Calculations on a freestanding (111) membrane of 5 cation layers taken from the rhombohedral R3 polymorph of HfO₂ (indexed on a 5.1 × 5.1 × 5.1 Å cell, with 2 H2O taken up on each face per 44 Å² cell, faces named by its polarization as cut) with one-shot HSE06 on r2SCAN+rVV10 orbitals and geometries (remark: not checked against measurements; the film left that phase as it relaxed, and what it became depends on the search; sensitive to the arrangement of H; the k-mesh can miss a band edge) yield an ionization energy at the positive polar face of 7.60 eV, an IP on the negative side of the polarization of 7.60 eV, an electron affinity of the positive polar surface of 1.27 eV, an electron affinity E_vac − EC on the side with negative bound polarization charge of 1.27 eV and a calculated electronic band gap (counting any surface states) of 6.33 eV. With one-shot HSE06 on r2SCAN+rVV10 orbitals and geometries, we obtain for an m-Hf₀.₅Zr₀.₅O₂ (111) slab in vacuum (P21/c, 5 cation layers) (1 HCl adsorbed on each side of the slab per 49 Å² cell, alternating Hf and Zr cation planes) (remark: this method missed its lab check; sensitive to the arrangement of H; the k-mesh can miss a band edge) an ionization energy from the bulk VBM at the surface with the higher vacuum level of 8.84 eV and an IP (bulk VBM, lower-vacuum-level side) of 8.81 eV. Calculations on an m-Hf₀.₅Zr₀.₅O₂ (1̄11) slab in vacuum (P21/c, 6 cation layers) (Hf and Zr in alternate planes, bare, doped with 1 Si for Hf per 44 Å² cell, dopants in the outermost cation layer) with r2SCAN+rVV10 (remark: not checked against measurements; the k-mesh can miss a band edge) yield a vacuum level on the side nearer the dopants minus the valence band edge energy of 7.54 eV, an IE (face away from the dopants) of 6.83 eV, an electron affinity (EA) at the face closest to the dopants of 3.57 eV, a depth of the conduction band minimum below the vacuum level of the far face of 2.87 eV and a calculated electronic band gap (counting any surface states) of 3.97 eV. With r2SCAN+rVV10, we obtain for a freestanding ZrO₂ membrane with (011) faces and 8 cation layers, derived from the polar oIII polymorph (Pca2_1) (polar c axis, bare surfaces, positive and negative faces defined by the polarization before relaxation) (remark: not checked against measurements; the film left that phase as it relaxed, and what it became depends on the search; the k-mesh can miss a band edge) an ionization energy at the positive polar face of 6.19 eV, an IP on the negative side of the polarization of 6.19 eV, an electron affinity of the positive polar surface of 2.05 eV, an electron affinity E_vac − EC on the side with negative bound polarization charge of 2.05 eV and a calculated electronic band gap (counting any surface states) of 4.14 eV. With one-shot HSE06 on r2SCAN+rVV10 orbitals and geometries, we obtain for a substrate-free alpha-Al₂O₃ film (R3̄c corundum) with (0001) orientation and 8 layers of cations ((a, b, c) = (4.8, 4.8, 13.0) Å for indexing, 2:1 Cl-for-O exchange on both faces, 1 O replaced per face per 20 Å² cell) (remark: this method missed its lab check; the k-mesh can miss a band edge) an ionisation energy I from bulk Ev (mean of top and bottom faces) of 10.86 eV. With one-shot HSE06 on r2SCAN+rVV10 orbitals and geometries, we obtain for a freestanding anatase (I41/amd) TiO₂ (001) slab with 3 cation layers (bare surfaces) (remark: this method missed its lab check; the k-mesh can miss a band edge) an ionisation energy I from bulk Ev (mean of top and bottom faces) of 7.97 eV. With r2SCAN+rVV10, we obtain for a free-standing (100) film of 4 cation layers cut from body-centred tetragonal (P42/mnm) GaN (clean slab, indexed to a 5.5 × 5.5 × 3.2 Å bulk cell) (remark: the same calculation in HSE06 missed its lab check; the k-mesh can miss a band edge) an ionisation energy I from bulk Ev (mean of top and bottom faces) of 5.92 eV. Calculations on a free-standing (0001) film of 6 cation layers cut from wurtzite (P63mc) AlN (2×2 cell, with 2 × (Cl⁻ added on the positive face and H⁺ added on the negative face) per 33 Å² cell) with HSE06 on r2SCAN+rVV10 geometries (remark: this method missed its lab check; sensitive to the arrangement of H; the k-mesh can miss a band edge) yield a bulk-based ionization potential (IP) of the positive polar face of 6.78 eV and a depth of the bulk valence band maximum below the vacuum level of the negative polar face of 7.88 eV. With one-shot HSE06 on r2SCAN+rVV10 orbitals and geometries, we obtain for a β-Ga₂O₃(001) slab in vacuum (6 cation layers, bulk space group C2/m) (indexed on a 12.2 × 3.0 × 5.8 Å cell, 2×1 cell, with 1 × (3 O replaced by 2 N) on each face per 37 Å² cell) (remark: not checked against measurements; the k-mesh can miss a band edge) a mean ionization potential (IP) of the top and bottom surfaces of 7.83 eV, a mean electron affinity of the two faces of 4.88 eV and a calculated electronic band gap (counting any surface states) of 2.95 eV.